Computed values

Formula; Symmetry; Method; Result
barium orthophosphate (Ba3(PO4)2); R-3m, No. 166; r2SCAN meta-GGA; "conduction-band effective mass parallel to the ab plane 1.5 m_e; electron effective mass along [001] 0.99 m_e"
Na2CrCl4; P21/c; r2SCAN+U; "electron effective mass at 20° from [101] 2.7 m_e; effective mass of electrons along the crystallographic b axis 2.8 m_e; electron effective mass at 11° from [10−1] 48 m_e"
CaGa4S7; Pmn21, No. 31; r2SCAN meta-GGA; "electron effective mass along the a axis 0.25 m_e; electron effective mass along [001] 0.71 m_e; effective mass of electrons along the crystallographic b axis 1.3 m_e"
monoclinic SiP2O7; P21/c; r2SCAN meta-GGA; "effective mass of electrons along the crystallographic b axis 0.49 m_e; electron mass 7° off the c-axis 0.54 m_e; electron effective mass at 7° from the normal to the bc plane 0.56 m_e"
CaZn2F6; P-31m, No. 162; r2SCAN meta-GGA; "conduction-band effective mass parallel to the ab plane 0.53 m_e; electron effective mass along [001] 0.59 m_e"
MnInAlS4; Imma, No. 74; r2SCAN meta-GGA; "electron effective mass along [001] 0.27 m_e; electron effective mass along the a axis 0.33 m_e; effective mass of electrons along the crystallographic b axis 0.47 m_e"
C9H10O3; P21; r2SCAN+rVV10; "electron effective mass along the a axis 1.2 m_e; effective mass of electrons along the crystallographic b axis 1.7 m_e"
Ag2MgGeS4; I-4, No. 82; r2SCAN meta-GGA; "conduction-band effective mass parallel to the ab plane 0.24 m_e; electron effective mass along [001] 0.24 m_e"